First-principles data

Q: What does SevenNet-0+D3(BJ) (machine-learned potential) give for CsNa2SbO4 (space group I-42m)?
A: The K_0 is 37 GPa.